Mg2Ga (P-62m), Pb substituting for Mg (13-fold site), 1 in 18 | DFT (r2SCAN) | substitution energy: 0.7 eV
trigonal Pb4Cd2Se5Te (P-3m1, no. 164), neutral Pb vacancy (V_Pb) (site 2 of 2), 36-atom cell, from the pure elements | DFT (r2SCAN) | formation energy: 2.2 eV
NaSrBi, (10-10) slab, about 7 Å thick (on the ordered crystal's own axes), with Ca for the outermost Sr | PBEsol+D3(BJ) | ionization potential: 3.5 eV
orthorhombic Ca2CdAsBi (Cmc2_1, no. 36) | MACE-MPA-0 (machine-learned potential) | shear modulus (Hill average): 19.92 GPa | Young's modulus (Hill average): 50.67 GPa | Poisson's ratio (Hill average): 0.272 | longitudinal speed of sound in a polycrystal: 3.390 km/s | transverse speed of sound in a polycrystal: 1.898 km/s | elastic Debye temperature: 205.6 K